Calculated properties

formula  space group  system  method  remark  result
sapphire (Al₂O₃)  -  aluminum-site mercury, μ_tot(q = +1) = 2 μB, μ_tot(q = 0) = 1 μB  HISS  -  ΔQ (+1/0) 2.08 amu^½ Å; maximum displacement of any atom between the q = +1 and q = 0 geometries 0.13 Å
wurtzite AlN  P63mc  Tc on Al's site, net spin 2 μB at charge +2 and 1 μB at charge +1  DD-r2SCAN  -  ΔQ (+2/+1) 1.55 amu^½ Å; maximum displacement of any atom between the q = +2 and q = +1 geometries 0.13 Å
HfZrO4  Pc  S on O's site, on the O site with 2 Hf + 2 Zr neighbours at a mean 2.19 Å, net spin 1 μB at charge +5 and 0 μB at charge +4, in a metastable form at charge +5  HISS  it has rearranged away from the named sites; one charge is never the lowest (negative U); an unsure charge correction; a lower structure may be missing  ΔQ (+5/+4) 2.95 amu^½ Å; maximum displacement of any atom between the q = +5 and q = +4 geometries 0.19 Å
interstitial C near the interfaces of SiO₂ on 4H-SiC(0001) and (000-1)  -  2.1 Å into the amorphous SiO2 from interface 1, the Si face, (0001), of 4H-SiC against SiO2, bonded to 1 O at charge +2, bonded to 1 H + 1 O + 1 Si at charge -1  hybrid DFT (HSE06)  one site in one model; a metastable level; its rebonding leaves an atom further out short of a bond; the defect moves or rebonds away from this site; its depth differs with its charge; this method missed its lab check; includes rebonding  ΔQ (+2/+1) 12.3 amu^½ Å
monoclinic HfO₂  No. 14  hydrogen interstitial defect complexed with hafnium-site barium, μ_tot(q = +1) = 0 μB, μ_tot(q = 0) = 1 μB  DFT (r2SCAN)  one charge is never the lowest (negative U)  ΔQ (+1/0) 5.03 amu^½ Å; maximum displacement of any atom between the q = +1 and q = 0 geometries 0.47 Å
monoclinic Ga₂O₃  -  hydrogen interstitial defect complexed with oxygen-site sulfur, O site surrounded by 3 Ga atoms averaging 1.91 Å away, m_tot(q = +2) = 1 μB, m_tot(q = +1) = 0 μB  DFT (r2SCAN)  one charge is never the lowest (negative U); the pair isn't bound at some charges  ΔQ (+2/+1) 2.39 amu^½ Å; maximum displacement of any atom between the q = +2 and q = +1 geometries 0.18 Å
Si  -  native silicon interstitial complexed with a substitutional antimony impurity, total spin moment of 0 μB in the +3 charge state and 1 μB in the +2 charge state, with a metastable structure in the +2 charge state  DD-r2SCAN  the pair isn't bound at some charges  ΔQ (+3/+2) 2.84 amu^½ Å; maximum displacement of any atom between the q = +3 and q = +2 geometries 0.48 Å
β-Si₃N₄  -  silicon-site phosphorus complexed with silicon-site germanium, total spin moment of 1 μB in the 0 charge state and 0 μB in the -1 charge state, with a metastable structure in the 0 charge state  DD-r2SCAN  one charge is never the lowest (negative U); it has rearranged away from the named sites  ΔQ (0/-1) 8.55 amu^½ Å; maximum displacement of any atom between the q = 0 and q = -1 geometries 1.40 Å